Simulation summary

1. gas-phase dissociative electron attachment e⁻ + SnCl(NMe2)2 → SnCl(NMe2)⁻ + NMe2: ωB97M-V//ωB97X-D3(BJ) (remark: not checked against measurements) 0 K thermochemical limit for the reaction -0.23 eV
2. AlSb (space group F-43m), O on Sb's site, charge -1, O relaxed off the site, no free-carrier scattering, 1e20 defects/cm³: r2SCAN + T-matrix and Boltzmann transport (remark: this method missed its lab check on dopants that give free carriers; the defect's scattering is probably a little low) phonon heat conductivity at a temperature of 200 K 13.7 W m⁻¹ K⁻¹, phonon heat conductivity at a temperature of 400 K 9.64 W m⁻¹ K⁻¹, phonon heat conductivity at a temperature of 600 K 7.70 W m⁻¹ K⁻¹
3. Si-N bond-breaking reaction in wet etching of silicon nitride by aqueous HF plus H₃O⁺ (cluster model Si(NH₂)₃-NHSi(OH)₃), 3 further explicit waters, etchant at 1 mol/L, its parts already together, associative path: ωB97M-V/SMD//B3LYP-D4 (remark: this method missed its lab check; probably overstates the barrier, as another protonated group would leave first; another path, with a much lower barrier, may be taken instead; ωB97M-V's Si-N barriers are far below those from measured etch rates) ΔG‡ at 25 °C (maximum rise in G from the reactants or any prior minimum) 73.5 kJ mol⁻¹, log10 of the pseudo-first-order Eyring rate constant per bond in s⁻¹ at 25 °C and 1 mol/L preassociated etchant -0.1
4. trifluoroacetylacetone (enol) adsorbed on Si(100)-(2×1), with one H on each dimer atom, coverage 0.85 per nm², intact: rev-vdW-DF2//r2SCAN+rVV10 (remark: not checked against measurements; at best metastable, as a reacted form is lower in r2SCAN+rVV10) adsorption energy E_ads (negative = exothermic) -0.35 eV